At the r²SCAN level, Ti2O2N [P-3m1] (remark: the magnetic order is undecided) shows a net spin moment of 0.13 μB/atom.
According to r²SCAN, orthorhombic ZnGeO3 [Pnma] has a heat of formation of -1.67 eV per atom.
According to HSE06, rhombohedral Al8C3N4 [R-3m] has a heat of formation of -0.77 eV per atom.
According to a search for hops corrected in HSE06 (with a learned potential, which alone relaxed some or all structures), rhombohedral AlFeLa2O6 [R32] (ion: O, by: vacancy, directions: 1) (remark: here with no correction for the supercell's size) has an Em(V_O) along the lowest-barrier path (HSE06) of 0.38 eV.